1. glassy InGaZnO₄, O atom (bonded to 1 In, 1 Ga and 1 Zn; 2.97 Å from the defect) at interstitial H (charge -1; as a hydroxyl; nearest metals Zn at 2.5 Å, Zn at 2.5 Å, Ga at 2.7 Å, In at 2.9 Å and Ga at 3.0 Å): HSE06 on r2SCAN geometries (remark: such values missed their lab check; a learned potential made the glass; it may ionize in a larger cell; metals trap two of the electrons, and in HSE06 such forms are almost never as stable as charge +1) ¹⁷O quadrupole coupling constant (C_Q) 5.31 MHz
2. decomposition of the BCl adsorbate to B and Cl adatoms on iridium (111): r2SCAN+rVV10//rev-vdW-DF2 (remark: not checked against measurements) surface reaction energy ΔE, each adsorbate in its own cell 0.45 eV
3. Ru(0001) + 6.0 Cl nm⁻² (terrace), etch step *RuO + *Cl → RuOCl(g) (the Ru is an adatom, and takes Cl from the terrace), 1.01 nm^2 surface supercell: rev-vdW-DF2//r2SCAN+rVV10 (remark: not checked against measurements; other bonds change too; the product is barely a minimum) reaction energy excluding product desorption -0.02 eV
4. methylated amorphous SiO₂ with 2.8 Si-CH₃/nm² and 1.4 OH/nm² (model of SiOCH), HfCl4 adsorbed on a full inhibitor layer of acetic acid (bound by AcOH + OH* → C2H3O2* + H2O; 0.7 per nm²), 10 Pa gas pressure, 1.45 nm² cell: transition-state theory on rev-vdW-DF2//r2SCAN+rVV10 (remark: not checked against measurements; one patch of a glass that a learned potential made; the slab may have a lower form; with estimated vibrations) log10 θ_eq of the intact molecule at 250 °C, neglecting reactions -4.6
5. adsorbed MoO₂(acac) on the molybdenum (111) surface, acac: acetylacetonate: rev-vdW-DF2 net adsorbate charge (Bader partitioning of the electron density) -2.41 e, ΔWF on adsorption, 1.55 nm² per adsorbate -0.27 eV, maximum harmonic vibrational wavenumber of the adsorbate 3030 cm-1
6. β-Si₃N₄(0001) with mixed NH₂ (6.0 per nm²) and NH (6.0 per nm²) termination, reaction N-Hf(NEtMe)3* + NH3 + NH3 → N-Hf(NH2)(NEtMe)2* + HNEtMe + NH3 (co-reactant's ligand exchange; following N-H* + Hf(NEtMe)4 → N-Hf(NEtMe)3* + HNEtMe; the grafted Hf is bonded to one NH and one NH2 of the surface), periodic surface cell, 1.50 nm²: r2SCAN+rVV10 lower bound on ν‡ (imaginary mode, absolute value) 545 cm-1
7. free-standing (1̄11) slab of monoclinic (P21/c) ZrO₂ with 4 cation layers, clean surface: one-shot HSE06 on r2SCAN+rVV10 orbitals and geometries (remark: not checked against measurements) γ_surf (mean of both faces) 1.04 J/m², energy above the bulk monoclinic (P21/c) polymorph 360.9 meV per cation
8. amorphous HfO₂ with 6.7 OH per 100 Å² of surface, tetrakis(dimethylamido)hafnium adsorbed on a full inhibitor layer of pyrrole (bound by pyrrole + OH* → C4H4N* + H2O; 3.3 per nm²), less one molecule per cell,, simulation cell cross-section 1.19 nm²: optB88-vdW//r2SCAN+rVV10 (remark: not checked against measurements; one patch of a glass that a learned potential made) adsorption energy for molecular (undissociated) adsorption, negative if favourable -1.41 eV
9. initially clean buckled-dimer Si(100)-p(2×2) with 10.2 Cl atoms added per nm², one impact of a neutral 25 eV Ar atom, incident along the normal, aimed at a point 0.1 Å from the highest atom, which is Cl, on a line that passes 0.10 Å from Cl 1.0 Å above the top and 1.68 Å from Si at the top, slab at 0 K, at the moment of the greatest force on the projectile: r2SCAN molecular dynamics (remark: one trajectory, not a mean) force acting on the projectile 32.3 eV/Å, distance between the projectile and the nearest Cl atom 1.64 angstrom, projectile depth below the topmost host atom (negative if above) -2.40 angstrom, kinetic energy of the projectile 6.14 eV
10. Y/Mo co-substituted Pca2₁ ZrO₂ (Y on 12.5% of cation sites, Mo on 6.25% of cation sites), fully relaxed, one Zr₂₆Y₄Mo₂O₆₄ special quasirandom structure (SQS), single-domain, x_1 along the long axis and x_3 along P, with P referenced to fluorite: DFT-LDA (remark: not checked against measurements) C44 79 GPa, C55 77 GPa, C66 110 GPa
11. (110) 180° domain wall in tetragonal PbTiO₃, ε_11 = ε_22 = +1%, P ∥ x_3: r2SCAN+rVV10 d_mean(Pb) inside a domain 2.659 angstrom, d_mean(Ti) inside a domain 2.007 angstrom, avg. Pb bond length, DW region 2.829 angstrom, avg. Ti bond length, DW region 2.004 angstrom, average Pb bond length at the saddle point of domain-wall motion 2.830 angstrom, average Ti bond length at the saddle point of domain-wall motion 2.002 angstrom
12. bare W(110), tricarbonyl(cycloheptatriene)molybdenum adsorbed on a full inhibitor layer of aniline (bound by aniline → C6H6N* + ½ H2; 2.0 per nm²), less one molecule per cell,, 1.48 nm² cell, gas at 10 Pa: transition-state theory on rev-vdW-DF2//r2SCAN+rVV10 (remark: not checked against measurements; the adsorbed molecule has taken so much charge that it has all but reacted; with estimated vibrations) log10 θ_eq of the intact molecule at 250 °C, neglecting reactions 0.0
13. NbC (Fm3̄m, #225), neutral Nb vacancy defect, chemical-potential range limited by precipitation of the pure elements or by vacancies forming spontaneously, without other compounds as competing phases: r2SCAN meta-GGA (remark: not checked against measurements) defect formation energy (Nb-rich) 3.11 eV, defect formation energy (C-rich) 3.04 eV